Simulation summary

SOGGA11-X gives RbUO<sub>3</sub>Cl (No. 11) (uniaxially strained by +2% along [100]) a theoretical band-gap energy of 6.24 eV.
HSE06 hybrid DFT predicts that Rb<sub>3</sub>ErV<sub>2</sub>O<sub>8</sub> (No. 164) (-1.2% equibiaxial strain in (11-20)) (remark: not the ground state) has a theoretical band-gap energy of 4.98 eV.
AM05 predicts that YCu4Al2 (I4/mmm) has a theoretical band-gap energy of 0.00 eV.
GGA-PBEsol gives Sn<sub>2</sub>CdS<sub>3</sub> (No. 139) (I4/mmm-ordered) a theoretical band-gap energy of 0.00 eV.
GW (G0W0 from PBEsol) gives BaP2O4H4 (Ccce) (-1% uniaxial strain along [001]) a theoretical band-gap energy of 7.53 eV.
GGA-PBEsol gives SnSi<sub>5</sub>C<sub>6</sub> (No. 146) (uniaxially strained by -3% along [0001]) a theoretical band-gap energy of 2.21 eV.
v2-sregTM gives Hf<sub>3</sub>SiO (No. 63) a theoretical band-gap energy of 0.00 eV.
rev-vdW-DF2 gives Sc<sub>2</sub>Si<sub>4</sub>O<sub>11</sub> (No. 2) (at a pressure of 3 GPa) a theoretical band-gap energy of 4.14 eV.